{"compound": "monoclinic ZrO2", "space_group": "P21/c", "system": "Ru on Zr's site, charge -1, spin 1/2, about C1 symmetry", "method": "r2SCAN on HSE06 geometries", "net spin on all the O atoms [electrons]": 0.14, "net spin on all the Ru atoms [electrons]": 0.85, "net spin on all the Zr atoms [electrons]": 0.01}